Computed values

With LAK + Boltzmann transport with a constant mean free path, we obtain for Y3Ir (Pnma, orthorhombic) (at the r2SCAN equilibrium geometry, lattice constants ordered c < a < b) (remark: the same calculation in r2SCAN missed its lab check; a component's sign depends on the scattering that is assumed) an ordinary weak-field Hall coefficient at 295 K (negative if electron-like) (field along a) of 2.13 ×10⁻¹⁰ m³/C, an ordinary weak-field Hall coefficient at 295 K (negative if electron-like) (field along b) of -3.10 ×10⁻¹⁰ m³/C, an ordinary weak-field Hall coefficient at 295 K (negative if electron-like) (field along c) of -3.09 ×10⁻¹⁰ m³/C and an ordinary weak-field Hall coefficient at 295 K (negative if electron-like) (averaged over directions) of -1.35 ×10⁻¹⁰ m³/C.
With r2SCAN+rVV10, we obtain for isopropoxodimethylaluminium adsorbed on Cu2O(100) with a bridging OH density of 5.6 nm⁻², as a model of the native oxide on Cu (surface cell area 1.43 nm²) (remark: not checked against measurements; includes a rearrangement of the surface) a molecular adsorption energy (negative if bound) of -1.90 eV.